Simulation summary

O diffusion into the Rh(100) surface, 6 O adatoms per cell (10.4 per nm²), the least tightly bound one going from its lowest-energy adsorbed state to its lowest-energy absorbed state up to 2.15 Å deep, the rest staying on the surface by RPBE on rescaled rev-vdW-DF2 geometries (remark: not checked against measurements; the layer reconstructs the surface, and other reconstructions may be lower) => overall activation energy (no ZPE) 1.04 eV